Calculated properties

r²SCAN+rVV10 gives a polar o-phase (Pca21) Hf<sub>0.5</sub>Zr<sub>0.5</sub>O<sub>2</sub> (111) layer between two grounded Pt (111) contacts (6 cation planes thick, ordered alloy, fcc Pt strained to fit the film, abrupt single-domain model, polarization counted from cubic fluorite, with Y in place of all the outermost cations and 1/2 O removed for each outermost cation at its top interface, polarized away from the top interface, at the interface that the polarization points toward) (remark: not checked against measurements) a distance from the film's outermost cations to the electrode's first plane of 2.78 Å, a buckling of the electrode's first plane of 0.32 Å, a Bader charge of the nearer half of the electrode of -1.38 e/nm², a mean Bader charge of the film's outermost O of -1.22 e and a greatest height of the film's O beyond its outermost cations of 0.85 Å.

r²SCAN+rVV10 predicts that a shorted capacitor of wurtzite AlN (0001) between Ru(0001) electrodes (8 cation planes thick, hcp Ru strained to fit the film, abrupt single-domain model, with 2/3 N added for each outermost cation at its top interface, polarized toward the top interface, at the interface that the polarization points toward) (remark: not checked against measurements) has a distance from the film's outermost cations to the electrode's first plane of 2.94 Å, a buckling of the electrode's first plane of 0.16 Å, a Bader charge of the nearer half of the electrode of 3.48 e/nm², a mean Bader charge of the film's outermost N of -1.92 e and a greatest height of the film's N beyond its outermost cations of 1.76 Å.

r²SCAN+rVV10 gives the short-circuited Ru(0001)/Pca2_1-Hf<sub>0.5</sub>Zr<sub>0.5</sub>O<sub>2</sub>(111)/Ru(0001) heterostructure (6 cation planes thick, ordered alloy, hcp Ru strained to fit the film, abrupt single-domain model, polarization counted from cubic fluorite, with Mo in place of all the outermost cations and 1 O added for each outermost cation at its top interface, polarized away from the top interface, at the interface that the polarization points toward) (remark: not checked against measurements) a distance from the film's outermost cations to the electrode's first plane of 2.84 Å, a buckling of the electrode's first plane of 0.15 Å, a Bader charge of the nearer half of the electrode of -0.53 e/nm², a mean Bader charge of the film's outermost O of -1.27 e and a greatest height of the film's O beyond its outermost cations of 0.82 Å.

r²SCAN+rVV10 gives a shorted capacitor of wurtzite Al0.67Sc0.33N (0001) between Mo(110) electrodes (8 cation planes thick, ordered alloy with zigzag chains of the rarer cation, bcc Mo strained to fit the film, abrupt single-domain model, with 1/3 H added for each outermost cation at its top interface, polarized away from the top interface, at the interface that the polarization points toward) (remark: not checked against measurements) a distance from the film's outermost cations to the electrode's first plane of 2.59 Å, a buckling of the electrode's first plane of 0.42 Å, a Bader charge of the nearer half of the electrode of -3.23 e/nm², a mean Bader charge of the film's outermost N of -2.21 e and a greatest height of the film's N beyond its outermost cations of -0.31 Å.

r²SCAN+rVV10 predicts that a wurtzite Al<sub>0.67</sub>Sc<sub>0.33</sub>N(0001) film sandwiched between Ti-terminated TiN(111) electrodes under short-circuit conditions (8 cation planes thick, ordered alloy with zigzag chains of the rarer cation, rock-salt TiN strained to fit the film, abrupt single-domain model, with Sc in place of all the outermost cations at its top interface, polarized away from the top interface, at the interface that the polarization points toward) (remark: not checked against measurements; the electrode is strained by up to 5.6%) has a distance from the film's outermost cations to the electrode's first plane of 2.61 Å, a buckling of the electrode's first plane of 0.20 Å, a Bader charge of the nearer half of the electrode of -0.04 e/nm², a mean Bader charge of the film's outermost N of -2.23 e and a greatest height of the film's N beyond its outermost cations of -0.54 Å.

r²SCAN+rVV10 predicts that a shorted MFM stack of TiC(110)/o-Hf<sub>0.5</sub>Zr<sub>0.5</sub>O<sub>2</sub>(001) (Pca21)/TiC(110) (8 cation planes thick, ordered alloy, rock-salt TiC strained to fit the film, single domain, polarization counted from cubic fluorite, at the interface that the polarization points toward) (remark: not checked against measurements; an electrode reconstructed; an interface reacted; the film reconstructed here) has a distance from the film's outermost cations to the electrode's first plane of 2.00 Å, a buckling of the electrode's first plane of 1.37 Å, a Bader charge of the nearer half of the electrode of 0.28 e/nm², a mean Bader charge of the film's outermost O of -1.33 e and a greatest height of the film's O beyond its outermost cations of 2.14 Å.

r²SCAN+rVV10 gives (001)-oriented polar orthorhombic Hf<sub>0.5</sub>Zr<sub>0.5</sub>O<sub>2</sub> (space group Pca2_1) between short-circuited nitrogen-terminated TiN(111) electrodes (8 cation planes thick, ordered alloy, rock-salt TiN strained to fit the film, abrupt single-domain model, polarization counted from cubic fluorite, with 1 O removed for each outermost cation at its top interface, polarized toward the top interface, at the interface that the polarization points away from) (remark: not checked against measurements; an electrode reconstructed) a distance from the film's outermost cations to the electrode's first plane of 3.54 Å, a buckling of the electrode's first plane of 0.25 Å, a Bader charge of the nearer half of the electrode of 1.63 e/nm², a mean Bader charge of the film's outermost O of -1.28 e and a greatest height of the film's O beyond its outermost cations of 1.24 Å.

r²SCAN+rVV10 predicts that a wurtzite Ga<sub>0.67</sub>Sc<sub>0.33</sub>N(0001) film sandwiched between V-terminated VN(111) electrodes under short-circuit conditions (8 cation planes thick, ordered alloy with zigzag chains of the rarer cation, rock-salt VN strained to fit the film, single domain, at the interface that the polarization points away from) (remark: not checked against measurements; an interface reacted) has a distance from the film's outermost cations to the electrode's first plane of 2.38 Å, a buckling of the electrode's first plane of 0.10 Å, a Bader charge of the nearer half of the electrode of 9.36 e/nm², a mean Bader charge of the film's outermost N of -1.58 e and a greatest height of the film's N beyond its outermost cations of 1.20 Å.

r²SCAN+rVV10 gives the short-circuited Mo(110)/Pca2_1-ZrO<sub>2</sub>(001)/Mo(110) heterostructure (8 cation planes thick, bcc Mo strained to fit the film, abrupt single-domain model, polarization counted from cubic fluorite, with 1/2 O added and 1/2 H added for each outermost cation at its top interface, polarized away from the top interface, at the interface that the polarization points toward) (remark: not checked against measurements; the film reconstructed here) a distance from the film's outermost cations to the electrode's first plane of 2.56 Å, a buckling of the electrode's first plane of 0.32 Å, a Bader charge of the nearer half of the electrode of 0.42 e/nm², a mean Bader charge of the film's outermost O of -1.26 e and a greatest height of the film's O beyond its outermost cations of 1.13 Å.

r²SCAN+rVV10 gives a shorted capacitor of monoclinic (P21/c) Hf<sub>0.5</sub>Zr<sub>0.5</sub>O<sub>2</sub> (001) between Ta-ended TaN(111) electrodes (8 cation planes thick, ordered alloy, clamped to the polar phase's lattice, twofold axis a along the polar phase's long axis, rock-salt TaN strained to fit the film, abrupt single-domain model, at the wider of its two interfaces) (remark: not checked against measurements; the film reconstructed here) a distance from the film's outermost cations to the electrode's first plane of 2.60 Å, a buckling of the electrode's first plane of 0.44 Å, a Bader charge of the nearer half of the electrode of 3.79 e/nm², a mean Bader charge of the film's outermost O of -1.34 e and a greatest height of the film's O beyond its outermost cations of 1.39 Å.

r²SCAN+rVV10 predicts that a shorted capacitor of polar (Pca21) Hf0.5Zr0.5O2 (111) between Rh(111) electrodes (6 cation planes thick, ordered alloy, fcc Rh strained to fit the film, abrupt single-domain model, polarization counted from cubic fluorite, with 1/2 O removed for each outermost cation at its top interface, polarized away from the top interface, at the interface that the polarization points away from) (remark: not checked against measurements) has a distance from the film's outermost cations to the electrode's first plane of 2.50 Å, a buckling of the electrode's first plane of 0.28 Å, a Bader charge of the nearer half of the electrode of -2.85 e/nm², a mean Bader charge of the film's outermost O of -1.25 e and a greatest height of the film's O beyond its outermost cations of 0.51 Å.